Calculated properties

formula & symmetry & case & method & remark & result \\
\hline
RuIr2Co & I-4m2 & Ag substituting for Ir (site 1 of 2), 1 in 16 & GGA-PBEsol & doubtful & lattice constant a 3.721 Å; lattice constant c 7.515 Å; mean distance from the doped site to its 12 nearest neighbours 2.687 Å; change in volume per atom 0.600 % \\
monoclinic AgKRbP & P2$_{1}$/m, no. 11 & - & r²SCAN & - & lattice constant a 6.272 Å; lattice constant b 6.012 Å; lattice constant c 6.510 Å \\